Calculated properties

DD-PBE0 on HSE06 geometries predicts that the Bi–vacancy pair (E center) (V<sub>Si</sub>–Bi<sub>Si</sub>) in diamond cubic elemental silicon (Fd-3m, #227) (charge 0, spin 1/2, about Cs symmetry, nucleus: Si with 3 Si at 2.34 to 2.35 Å, 3.85 Å from the atom with the most spin) (remark: the ground state is unsure; may be spin-contaminated) has a net spin on the atom (in its Voronoi cell) of -0.298 electrons.

DD-PBE0 on HSE06 geometries gives the Si–Lu complex (Si<sub>Hf</sub>–Lu<sub>Hf</sub>) in monoclinic hafnium(IV) oxide (P2<sub>1</sub>/c, #14) (charge 0, spin 1/2, about C1 symmetry, nucleus: Lu with 7 O at 2.13 to 2.85 Å, part of the defect, 4.64 Å from the atom with the most spin) (remark: a lower, rearranged state exists) a net spin on the atom (in its Voronoi cell) of 0.003 electrons.